HSE gives chalcopyrite CuAlSe2 [#122] a lattice thermal conductivity (LTC) along the highest-LTC direction, HSE06-BTE, 300 K of 5.80 W/m·K. HSE gives Sr3Nb3Mo4S14F3 [#174] (temperature: 300) a lattice thermal conductivity (LTC) along the highest-LTC direction, HSE06-BTE, 300 K of 3.64 W/m·K, an average lattice thermal conductivity without isotope scattering at 300 K from the Boltzmann transport equation using HSE06 of 2.63 W/m·K, a fractional four-phonon scattering rate Γ4/Γ_tot of heat-carrying phonons at 300 K from the HSE06 Boltzmann transport equation (BTE) of 18.7 %, a mean free path above which phonons carry half of the heat at 300 K (Boltzmann transport, HSE06) of 10.2 nm, an a-axis lattice thermal conductivity at 300 K (BTE, HSE06) of 3.64 W/m·K and a lattice contribution to the thermal conductivity along b at 300 K (Boltzmann transport, HSE06 hybrid functional) of 3.64 W/m·K. HSE gives ZnGaGeN3 [#4] (temperature: 300) a lattice thermal conductivity (LTC) along the highest-LTC direction, HSE06-BTE, 300 K of 86.17 W/m·K, an average lattice thermal conductivity without isotope scattering at 300 K from the Boltzmann transport equation using HSE06 of 88.07 W/m·K, a fractional four-phonon scattering rate Γ4/Γ_tot of heat-carrying phonons at 300 K from the HSE06 Boltzmann transport equation (BTE) of 3.2 %, a mean free path above which phonons carry half of the heat at 300 K (Boltzmann transport, HSE06) of 553.7 nm, an a-axis lattice thermal conductivity at 300 K (BTE, HSE06) of 77.66 W/m·K and a lattice contribution to the thermal conductivity along b at 300 K (Boltzmann transport, HSE06 hybrid functional) of 86.17 W/m·K. HSE predicts that BeI2 [#33] (temperature: 300) has a lattice thermal conductivity (LTC) along the highest-LTC direction, HSE06-BTE, 300 K of 1.32 W/m·K, an average lattice thermal conductivity without isotope scattering at 300 K from the Boltzmann transport equation using HSE06 of 1.08 W/m·K, a fractional four-phonon scattering rate Γ4/Γ_tot of heat-carrying phonons at 300 K from the HSE06 Boltzmann transport equation (BTE) of 16.0 %, a mean free path above which phonons carry half of the heat at 300 K (Boltzmann transport, HSE06) of 11.1 nm, an a-axis lattice thermal conductivity at 300 K (BTE, HSE06) of 1.12 W/m·K and a lattice contribution to the thermal conductivity along b at 300 K (Boltzmann transport, HSE06 hybrid functional) of 0.80 W/m·K. HSE gives Rh2WO6 [#136] (temperature: 300) a lattice thermal conductivity (LTC) along the highest-LTC direction, HSE06-BTE, 300 K of 22.81 W/m·K, an average lattice thermal conductivity without isotope scattering at 300 K from the Boltzmann transport equation using HSE06 of 20.86 W/m·K, a fractional four-phonon scattering rate Γ4/Γ_tot of heat-carrying phonons at 300 K from the HSE06 Boltzmann transport equation (BTE) of 4.0 %, a mean free path above which phonons carry half of the heat at 300 K (Boltzmann transport, HSE06) of 74.6 nm, an a-axis lattice thermal conductivity at 300 K (BTE, HSE06) of 22.81 W/m·K and a lattice contribution to the thermal conductivity along b at 300 K (Boltzmann transport, HSE06 hybrid functional) of 22.81 W/m·K. HSE gives Si2ON2 [Imm2] (temperature: 300) a lattice thermal conductivity (LTC) along the highest-LTC direction, HSE06-BTE, 300 K of 123.88 W/m·K, an average lattice thermal conductivity without isotope scattering at 300 K from the Boltzmann transport equation using HSE06 of 93.20 W/m·K, a fractional four-phonon scattering rate Γ4/Γ_tot of heat-carrying phonons at 300 K from the HSE06 Boltzmann transport equation (BTE) of 7.2 %, a mean free path above which phonons carry half of the heat at 300 K (Boltzmann transport, HSE06) of 84.3 nm, an a-axis lattice thermal conductivity at 300 K (BTE, HSE06) of 75.24 W/m·K and a lattice contribution to the thermal conductivity along b at 300 K (Boltzmann transport, HSE06 hybrid functional) of 123.88 W/m·K. HSE gives KZnGa2P3 [#40] (temperature: 300) a lattice thermal conductivity (LTC) along the highest-LTC direction, HSE06-BTE, 300 K of 2.47 W/m·K, an average lattice thermal conductivity without isotope scattering at 300 K from the Boltzmann transport equation using HSE06 of 1.99 W/m·K, a relative weight of four-phonon processes in the scattering of heat-conducting phonons at 300 K with the HSE06 hybrid functional of 24 %, a mean free path above which phonons carry half of the heat at 300 K (Boltzmann transport, HSE06) of 6.5 nm, an a-axis lattice thermal conductivity at 300 K (BTE, HSE06) of 2.47 W/m·K and a lattice contribution to the thermal conductivity along b at 300 K (Boltzmann transport, HSE06 hybrid functional) of 1.69 W/m·K. HSE gives AlSbO4 [#65] (temperature: 300) a lattice thermal conductivity (LTC) along the highest-LTC direction, HSE06-BTE, 300 K of 58.04 W/m·K, an average lattice thermal conductivity without isotope scattering at 300 K from the Boltzmann transport equation using HSE06 of 44.69 W/m·K, a fractional four-phonon scattering rate Γ4/Γ_tot of heat-carrying phonons at 300 K from the HSE06 Boltzmann transport equation (BTE) of 2.5 %, a mean free path above which phonons carry half of the heat at 300 K (Boltzmann transport, HSE06) of 74.7 nm, an a-axis lattice thermal conductivity at 300 K (BTE, HSE06) of 47.59 W/m·K and a lattice contribution to the thermal conductivity along b at 300 K (Boltzmann transport, HSE06 hybrid functional) of 27.09 W/m·K. HSE predicts that Na2PrIO6 [P21/c] has a lattice thermal conductivity (LTC) along the highest-LTC direction, HSE06-BTE, 300 K of 1.28 W/m·K. HSE gives CsRbGa2TaO5(AsO4) [#4] (temperature: 300) a lattice thermal conductivity (LTC) along the highest-LTC direction, HSE06-BTE, 300 K of 1.11 W/m·K, an average lattice thermal conductivity without isotope scattering at 300 K from the Boltzmann transport equation using HSE06 of 0.88 W/m·K, a fractional four-phonon scattering rate Γ4/Γ_tot of heat-carrying phonons at 300 K from the HSE06 Boltzmann transport equation (BTE) of 28.6 %, a mean free path above which phonons carry half of the heat at 300 K (Boltzmann transport, HSE06) of 1.4 nm, an a-axis lattice thermal conductivity at 300 K (BTE, HSE06) of 0.74 W/m·K and a lattice contribution to the thermal conductivity along b at 300 K (Boltzmann transport, HSE06 hybrid functional) of 1.11 W/m·K. HSE gives CuCdPt2O6 [#65] (temperature: 300) (remark: without scattering by spins, k-mesh untested) a lattice thermal conductivity (LTC) along the highest-LTC direction, HSE06-BTE, 300 K of 53.93 W/m·K, an average lattice thermal conductivity without isotope scattering at 300 K from the Boltzmann transport equation using HSE06 of 35.67 W/m·K, an a-axis lattice thermal conductivity at 300 K (BTE, HSE06) of 28.35 W/m·K, a lattice contribution to the thermal conductivity along b at 300 K (Boltzmann transport, HSE06 hybrid functional) of 21.80 W/m·K and a c-axis lattice thermal conductivity at 300 K from the Boltzmann transport equation with HSE06 of 53.93 W/m·K. HSE gives CaV2O6 [#15] (temperature: 300) a lattice thermal conductivity (LTC) along the highest-LTC direction, HSE06-BTE, 300 K of 3.43 W/m·K, an average lattice thermal conductivity without isotope scattering at 300 K from the Boltzmann transport equation using HSE06 of 2.18 W/m·K, a fractional four-phonon scattering rate Γ4/Γ_tot of heat-carrying phonons at 300 K from the HSE06 Boltzmann transport equation (BTE) of 36.8 %, a mean free path above which phonons carry half of the heat at 300 K (Boltzmann transport, HSE06) of 4.7 nm, an a-axis lattice thermal conductivity at 300 K (BTE, HSE06) of 1.83 W/m·K and a lattice contribution to the thermal conductivity along b at 300 K (Boltzmann transport, HSE06 hybrid functional) of 1.51 W/m·K. HSE predicts that TiSn7O16 [#65] (temperature: 300) has a lattice thermal conductivity (LTC) along the highest-LTC direction, HSE06-BTE, 300 K of 26.48 W/m·K, an average lattice thermal conductivity without isotope scattering at 300 K from the Boltzmann transport equation using HSE06 of 25.38 W/m·K, a fractional four-phonon scattering rate Γ4/Γ_tot of heat-carrying phonons at 300 K from the HSE06 Boltzmann transport equation (BTE) of 3.8 %, a mean free path above which phonons carry half of the heat at 300 K (Boltzmann transport, HSE06) of 74.7 nm, an a-axis lattice thermal conductivity at 300 K (BTE, HSE06) of 24.79 W/m·K and a lattice contribution to the thermal conductivity along b at 300 K (Boltzmann transport, HSE06 hybrid functional) of 22.59 W/m·K. HSE predicts that CrF2 [#61] (temperature: 300) (remark: without scattering by spins) has a lattice thermal conductivity (LTC) along the highest-LTC direction, HSE06-BTE, 300 K of 8.79 W/m·K, an average lattice thermal conductivity without isotope scattering at 300 K from the Boltzmann transport equation using HSE06 of 5.57 W/m·K, an a-axis lattice thermal conductivity at 300 K (BTE, HSE06) of 6.37 W/m·K, a lattice contribution to the thermal conductivity along b at 300 K (Boltzmann transport, HSE06 hybrid functional) of 8.79 W/m·K and a c-axis lattice thermal conductivity at 300 K from the Boltzmann transport equation with HSE06 of 1.53 W/m·K. HSE predicts that CaCeCu2O4 [#12] (temperature: 300, grain: 50) has a lattice thermal conductivity (LTC) along the highest-LTC direction, HSE06-BTE, 300 K of 18.33 W/m·K, an average lattice thermal conductivity without isotope scattering at 300 K from the Boltzmann transport equation using HSE06 of 12.65 W/m·K, a fractional four-phonon scattering rate Γ4/Γ_tot of heat-carrying phonons at 300 K from the HSE06 Boltzmann transport equation (BTE) of 7.1 %, a mean free path above which phonons carry half of the heat at 300 K (Boltzmann transport, HSE06) of 94.8 nm, an a-axis lattice thermal conductivity at 300 K (BTE, HSE06) of 18.09 W/m·K and a lattice contribution to the thermal conductivity along b at 300 K (Boltzmann transport, HSE06 hybrid functional) of 10.76 W/m·K. HSE gives ordered Mg0.5Zn0.5O [#156] (temperature: 300) a lattice thermal conductivity (LTC) along the highest-LTC direction, HSE06-BTE, 300 K of 54.58 W/m·K, an average lattice thermal conductivity without isotope scattering at 300 K from the Boltzmann transport equation using HSE06 of 53.58 W/m·K, a fractional four-phonon scattering rate Γ4/Γ_tot of heat-carrying phonons at 300 K from the HSE06 Boltzmann transport equation (BTE) of 6.0 %, a mean free path above which phonons carry half of the heat at 300 K (Boltzmann transport, HSE06) of 102.2 nm, an a-axis lattice thermal conductivity at 300 K (BTE, HSE06) of 54.58 W/m·K and a lattice contribution to the thermal conductivity along b at 300 K (Boltzmann transport, HSE06 hybrid functional) of 54.58 W/m·K.